DFT results

Crystal; Space group; Theory; Remark; ΔE_mix vs. C2/c TaPtSe4 and C2/c TaZrSe4 [meV per atom]
PtZrTa2Se8; C2, monoclinic; optB88-vdW; doubtful: it includes the strain energy of another functional's geometry; 36.33